Computed values

Formula, System, Functional, Remark, Reactive adsorption energy E_ads vs. gas-phase adsorbate (more negative = stronger binding) [eV]
HfCl4 adsorbed on bare W-terminated WC(0001), "coverage 1.14 per nm², reacted: split into HfCl2 (on W) and 2 × Cl (on W), 2 Hf-Cl bonds opened", r2SCAN+rVV10, this method missed its lab check; other products may be lower, -3.04
trisilylamine adsorbed on amorphous InGaZnO4 with 6.9 OH per nm², "coverage 0.86 per nm², reacted: split into Si3NH8 (on O) and H (on Ga), 1 Si-H bond opened", HSE06-D3//r2SCAN+rVV10, "not checked against measurements; one small patch, and a learned potential made the glass; the surface is metastable, as it has a lower form; other products may be lower", -1.96
"SiCl4 adsorbed on GaN(0001), with H on three in four of the top Ga atoms", "coverage 0.95 per nm², reacted: split into SiH2Cl2 (with H2 from the surface, on Ga) and 2 × Cl (on Ga), 2 Si-Cl bonds opened", RPBE-D3//r2SCAN+rVV10, not checked against measurements; the slab has an unscreened polarization field; other products may be lower, -1.45
Si(100)-(2×1) with one OH and one H on each dimer (OH all on the same side of the row) and adsorbed RuO4, "coverage 0.85 per nm², reacted: split into RuO2 (on Si) and 2 × O (on Si), 2 Ru-O bonds opened", HSE06-D3//r2SCAN+rVV10, not checked against measurements; other products may be lower, -9.07
H2S on the clean SrO-terminated tetragonal SrTiO3(001) surface, "coverage 0.83 per nm², reacted: split into SH (on Sr) and H (on O), 1 S-H bond opened", HSE06-D3//r2SCAN+rVV10, not checked against measurements; the real surface's reconstruction is left out; other products may be lower, -2.15
"XeF2 on a (2×2)-O overlayer at hcp hollows on Ru(0001), θ_O = 1/4 ML", "coverage 0.99 per nm², reacted: split into Xe (on Ru) and 2 × F (on Ru), 2 Xe-F bonds opened", vdW-DF2, not checked against measurements, -4.84
HF on bare TiO2 anatase (001), "coverage 0.78 per nm², reacted: split into F (on Ti) and H (on O), 1 F-H bond opened", rev-vdW-DF2//r2SCAN+rVV10, not checked against measurements; the real surface's reconstruction is left out, -2.40
"HfCp(NMe2)3 adsorbed on bare TiN(111), ending in Ti", "coverage 0.68 per nm², reacted: split into HfC11H20N3 (on Ti) and 3 × H (on Ti), 3 Hf-C and 4 C-H bonds opened and 1 Hf-H bond formed", r2SCAN+rVV10, this method missed its lab check; the slab's magnetism is unchecked; the slab's magnetism is probably much exaggerated; other products may be lower, -9.59
CoCp2 adsorbed on bare AlN(10-10), "coverage 1.08 per nm², reacted: split into CoC10H8 (on Al and N) and 2 × H (on N), 3 Co-C and 2 C-H bonds opened", rev-vdW-DF2//r2SCAN+rVV10, not checked against measurements; other products may be lower, -2.88
"CO2 on dried a-SiO2, free OH density 1.4 × 10¹⁴ cm⁻², with strained, exposed Si", "coverage 0.69 per nm², reacted: 1 of its O on 1 Si, its C on 1 O, inserted into a surface bond, and in the surface 1 Si-O bond opened and 1 Si-O bond formed", ωB97M-V//r2SCAN+rVV10, "the same calculation in r2SCAN+rVV10 missed its lab check; one small patch, and a learned potential made the glass; the surface is metastable, as it has a lower form; other products may be lower", -0.97
Ti(0001) with adsorbed OH and no other surface species or termination layer, "coverage 0.84 per nm², reacted: split into O (on Ti) and H (on Ti), 1 O-H bond opened", vdW-DF2, the same calculation in r2SCAN+rVV10 missed its lab check; other products may be lower, -6.99
SiH2I2 on clean C54-TiSi2(001), "coverage 0.64 per nm², reacted: split into SiH2 (on Si and Ti) and 2 × I (on Ti), 2 I-Si bonds opened", optB88-vdW, "not checked against measurements; the thin slab distorts; the surface is metastable, as it has a lower form; other products may be lower", -3.79